We ran r²SCAN+rVV10 on β-beryllium diiodide (at a temperature of 300 K) and found that its cubic forces at classical thermal displacements percent of harmonic is 19, its four phonon percent of heat carrying phonons scattering is 9 and its tunnelling percent of conductivity is 20. We ran HSE06+SOC on electrons in Sr2SnSe3 [Immm] and found that its Seebeck coefficient at 300 K (doping 1e+18 per cm³) is -496 μV/K, its Seebeck coefficient at 300 K (doping 1e+19 per cm³) is -301 μV/K, its Seebeck coefficient at 300 K (doping 1e+20 per cm³) is -123 μV/K and its Seebeck coefficient at 300 K (doping 1e+21 per cm³) is -34 μV/K.